Simulation summary

Compound; Space group; System; Theory; Remark; Result
gaseous ZnH(OSiMe3); -; name: hydrido(trimethylsiloxo)zinc; binary-encounter-Bethe (BEB) theory on G0W0 levels//ωB97X-D3(BJ); not checked against measurements; "total electron-impact ionization cross section Q_ion(12 eV) 0.424 Å²; total electron-impact ionization cross section Q_ion(15 eV) 2.22 Å²; total electron-impact ionization cross section Q_ion(20 eV) 6.22 Å²; total electron-impact ionization cross section Q_ion(30 eV) 11.9 Å²; total electron-impact ionization cross section Q_ion(50 eV) 16.6 Å²; total electron-impact ionization cross section Q_ion(70 eV) 17.7 Å²"
reaction PtF6* → PtF5* + F* on Si-terminated PtSi(011) (axes b < a < c) precovered with 5.1 F per nm²; -; 1.58 nm² cell; harmonic transition-state theory on optB88-vdW//rev-vdW-DF2; "the same calculation in rev-vdW-DF2 missed its lab check on clean surfaces' barriers; the barrier may be too high, as the path starts above the reactants' lowest state; the surface itself rearranges; the layer rearranges into a higher form than its reference, and a lower one may exist; a lower path, on which other bonds change too, may exist; any barrier to entering the layer is left out; may be too fast, as any rise to the separated fragments isn't counted; further bonds break past the saddle"; log10 of the reactive sticking probability at 300 °C, assuming no blocking by the layer 0.0
reaction Co(iPr-amd)2* → Co(iPr-amd)* + iPr-amd* on Si-terminated CoSi2(111) precovered with 4.0 I per nm²; -; 1.49 nm² cell, iPr-amd: N,N'-diisopropylacetamidinate; harmonic transition-state theory on rev-vdW-DF2; "this method missed its lab check on clean surfaces' barriers; a lower path may have been missed; any barrier to entering the layer is left out; may be too fast, as any rise to the separated fragments isn't counted"; log10 of the reactive sticking probability at 300 °C, assuming no blocking by the layer -9.6
zinc-blende SiGe; -; Zn interstitial, an ordered alloy, charge +1, spin 1/2, about Td symmetry, nucleus: Si with 4 Ge at 2.41 to 2.47 Å and 1 Zn at 2.50 Å, 2.5 Å from the atom with the most spin, mean of 4 alike; r²SCAN on HSE06 geometries; the isotropic part lacks core polarization; "²⁹Si isotropic hf coupling (Axx + Ayy + Azz)/3 -53.5 MHz; anisotropic HF interaction constant b for ²⁹Si (defined by A∥ = a + 2b) 1.18 MHz"
Rh1 Si1; Pnma; V_Rh–Ar complex; PBEsol on rescaled r²SCAN geometries; "not checked against measurements; the small cell strains the interstitial, raising its energy"; "log10 of the vacancy concentration per host atom required to trap 50% of the Ar at 100 °C -49.1; log10 of the vacancy concentration per host atom required to trap 50% of the Ar at 400 °C -27.4; log10 of the vacancy concentration per host atom required to trap 50% of the Ar at 800 °C -17.3"
the reaction MoCp(NO)* → Mo(NO)* + (Cp)* on Mo(111); -; -; RPBE//rev-vdW-DF2; -; activation energy (Ea) relative to the adsorbed reactant state 0.70 eV
amorphous InGaZnO4 (cooled at 3 K/ps); -; "O atom (neighbours Zn at 1.88 Å (which has 4 O), Zn at 1.93 Å (4 O), Zn at 2.11 Å (4 O), In at 2.13 Å (3 O); 2.5 Å from the defect) at an O vacancy (charge 0; the missing O was bonded to 2 In and 2 Zn; nearest metals In at 1.9 Å, In at 1.9 Å, Zn at 2.2 Å, Zn at 2.3 Å and Ga at 3.4 Å), 1 eV broadening, energy scale calibrated to ZnO's measured peak"; LAK with a full core hole on r²SCAN geometries; "such values missed their lab check; a learned potential made the glass"; "onset energy of the oxygen K-edge NEXAFS spectrum at the 0.25 Mb level 531.83 eV; intensity-weighted mean energy of the O K-edge absorption (528–548 eV) 538.69 eV; oxygen K-edge absorption peak energy (1st of 4 peaks) 533.3 eV; photon energy of O K-edge absorption peak 2 of 4 535.1 eV; O K-edge absorption peak energy (3rd of 4 peaks) 537.9 eV; location of the 4th of 4 maxima in the O K-edge absorption cross-section 542.4 eV"
4H-SiC; P63mc; As on Si's site next to Cl on C's site, on the hexagonal site of C and the hexagonal site of Si, net spin 1 μB at charge +1 and 0 μB at charge 0; DD-r²SCAN; "depends on the cell's size; such values missed their lab check"; free-to-bound emission linewidth at 0 K (hole capture in charge state 0) 0.49 eV
the reaction SiCH3* → CH3* + Si* on Si/Ti-terminated C54-TiSi2(131) (axes a < b < c); -; -; rev-vdW-DF2; not checked against measurements; ΔrE for separately adsorbed species 0.09 eV
[Ce(C3H3O4)(H2O)7]³⁺(aq) ⇌ [Ce(C3H3O4)(OH)(H2O)6]²⁺(aq) + H⁺(aq); -; ligand, in any protonation state: malonate; PBE0-D3(BJ)/SMD//B3LYP-D4 with no outer waters and a literature proton hydration energy; "the same calculation in ωB97M-V/SMD missed its lab check; the method's mean absolute error on like measurements is 4.1 log units"; pKa value at 25 °C -6.1
reaction Rh(MeCp)(chd)* + O* → Rh(chd)* + cyclo[C(CH3)(O)CHCHCHCH]* on Rh(211) precovered with 7.9 O per nm²; -; 1.78 nm² cell, chd: 1,3-cyclohexadiene; rev-vdW-DF2; "the barrier may be too high, as the path starts above the reactants' lowest state; the layer rearranges into a higher form than its reference, and a lower one may exist; the barrier may be too low, as DFT didn't follow the whole path; DFT didn't follow the whole path"; "transition-state Rh–C bond length for the bond being broken 2.19 Å; length of the forming C-O bond in the transition state 2.14 Å; imaginary frequency of the transition state (magnitude, rigid slab) 275 cm-1; q_ads(TS), net Bader charge -0.12 e; ΔZPE‡ (forward) 0.02 eV"
amorphous In-Ga-Zn oxide (In:Ga:Zn = 2:1:3); -; "O atom (bonded to 2 In, 1 Ga and 1 Zn; 3.64 Å from the defect) at interstitial H (charge +1; as a hydroxyl; nearest metals Zn at 2.6 Å, Ga at 2.8 Å, In at 2.8 Å, In at 2.8 Å and Ga at 2.9 Å)"; r2SCAN; "not checked against measurements; a learned potential made the glass; includes a lasting rearrangement of the glass; without the cell's charged background, about 0.2 eV higher per unit of positive charge; with the core hole its sign may differ"; "initial-state ΔBE(O 1s) vs. the O mean in the defect-free film -0.37 eV; initial-state contribution to the O 1s binding energy shift, referenced to the same atom with no defect present -0.33 eV"
AlEt3 adsorbed on bare bixbyite Y2O3(111); -; coverage 0.52 per nm², intact; HSE06-D3//r²SCAN+rVV10; "not checked against measurements; counts from the monomer, though the vapour can be largely dimers"; electronic adsorption energy ΔE_ads, exothermic negative -3.53 eV
Pt_Si + H near the SiO2/Si(001) interface (model 3); -; 3.4 Å into the Si from interface 1; HISS; "one site in one model; one charge is only metastable; not checked against measurements"; defect level (-1/-2) above EV of silicon 1.61 eV
solid Sc(thd)3; -; molecular crystal, space group C2/c, 4 formula units per primitive cell, an ordered model of a disordered crystal; r²SCAN-D4//rev-vdW-DF2; the same calculation in rev-vdW-DF2 missed its lab check on differences between like compounds; "static-lattice sublimation energy 139.1 kJ mol⁻¹; enthalpy change on sublimation at 298 K 136.6 kJ mol⁻¹; dispersion component (D4) of the static energy of sublimation 103.3 kJ mol⁻¹"
amorphous indium zinc oxide with an atomic In:Zn ratio of 2:1; -; "In atom (bonded to 6 O; 2.64 Å from the defect) at interstitial H (charge +1; as a hydroxyl; nearest metals In at 2.6 Å, In at 2.6 Å, In at 2.7 Å, Zn at 2.8 Å and Zn at 2.9 Å)"; HSE06 on r²SCAN geometries; "such values missed their lab check, which had only other elements; a learned potential made the glass; the sign means little, as η is near 1"; QCC C_Q for In-115 -118 MHz
alpha-cristobalite SiO2 (101) surface carrying 4.9 × 10¹⁴ single silanols/cm²; -; band of the wag of CH2 bonded to C and N (one mode per cell) at the reacting site before the step O-Hf(NEtMe)(OH)2* + H2O → O-Hf(OH)3* + HNEtMe (earlier: Hf(NEtMe)4 binds at O-H and loses NEtMe as HNEtMe, then H2O replaces the grafted group's NEtMe with OH, releasing HNEtMe (twice)), 1.6 nm² cell; r²SCAN+rVV10; -; band composition (share of the assigned motion) 67 %
amorphous indium gallium oxide with an atomic In:Ga ratio of 3:1; -; "O atom (bonded to 2 In and 2 Ga; 2.52 Å from the defect) at an O vacancy holding one H (charge +1; as H on metal; the missing O was bonded to 3 In and 1 Ga; nearest metals In at 2.1 Å, Ga at 2.2 Å, In at 2.2 Å, In at 2.5 Å and In at 3.4 Å)"; HSE06 on r²SCAN geometries; "such values missed their lab check; a learned potential made the glass"; C_Q(¹⁷O) 1.87 MHz
alpha-Bi2Se3; -; Ge on the Se site, on the 6c site with 3 Bi neighbours at a mean 2.85 Å; G₀W₀@r²SCAN + r²SCAN+rVV10 relaxation energies; "spin-orbit coupling matters here, and is left out; a charge may not be stable; not converged with the cell's size; not checked against measurements"; "(0/1-) CTL above the VBM 0.58 eV; (1-/2-) CTL above the VBM 0.62 eV"
free-standing (100) slab of polar orthorhombic (Pca21) Hf0.5Zr0.5O2 with 6 cation layers; -; polar axis c, Hf and Zr in alternate planes, with 2 × (O added as a peroxide) on each face per 26 Å² cell; one-shot HSE06 on r²SCAN+rVV10 orbitals and geometries; "not checked against measurements; the bare film is only metastable"; "ΔE per O added as peroxide (from bare film + O2, ΔE < 0 favourable) 0.539 eV; Δ(E_vac − E_VBM) relative to the bare film (bulk VBM, mean of the two faces) 1.16 eV"
(-111)-oriented monoclinic HfO2 after surface hydroxylation (2.3 × 10¹⁴ terminal and 2.3 × 10¹⁴ bridging OH groups/cm²); -; "surface O atom (bonded to 2 H and Hf; donating 2 H bonds to I; 0.1 Å above the adsorbate-free surface's top heavy atom) beside reacted SiI4 (split into I3Si (on Hf and O) and I (on Hf)), coverage 0.76 per nm²"; r²SCAN ΔSCF on r²SCAN+rVV10 geometries; "its lab check passed, but had no case like this; other products may be lower"; "EB(O 1s) (adsorbate-free surface E_vac = 0, calibrated to one experimental line) 538.42 eV; O 1s binding energy shift relative to the substrate peak 3.22 eV; O 1s XPS shift due to initial-state effects, measured from the substrate's own peak 1.85 eV; screening component of the substrate-referenced oxygen 1s binding-energy shift 1.37 eV"
Mg1 O1; -; vacancy–N complex (v_Mg–N_O), charge 0, spin 1/2, about Cs symmetry, nucleus: O with 1 N at 1.42 Å and 3 Mg at 1.99 to 2.29 Å, 1.42 Å from the atom with the most spin; HSE06; this charge is never the stable one; "isotropic part of the ¹⁷O hyperfine tensor -22.3 MHz; A_dip(¹⁷O) (A∥ = A_iso + 2A_dip) -35.6 MHz; ¹⁷O quadrupole coupling constant -12.9 MHz; asymmetry of the EFG tensor 0.51; net unpaired spin inside the atomic Voronoi polyhedron 0.196 electrons; s-orbital spin population in the atom's PAW sphere 0.004 electrons"
amorphous indium gallium oxide with an atomic In:Ga ratio of 1:1; -; "In atom (bonded to 5 O; to 6 O without the defect; 2.31 Å from the defect) at an O vacancy holding one H (charge +1; as H on metal; the missing O was bonded to 1 In and 2 Ga; nearest metals Ga at 1.9 Å, In at 2.3 Å, Ga at 2.8 Å, In at 3.5 Å and In at 3.6 Å)"; r2SCAN; "such values missed their lab check, which had only other elements; a learned potential made the glass"; "QCC C_Q for In-115 357 MHz; asymmetry ηQ of the quadrupole coupling tensor 0.36"
rhombohedral perovskite LaAlO3; -; Cl interstitial; r²SCAN with HSE06 band edges; "a lower state may be missing; not converged with the cell's size; the guest may have taken a host atom's site; such peaks were too low in GaN"; emission maximum assuming radiative hole capture by a center of charge -1 1.13 eV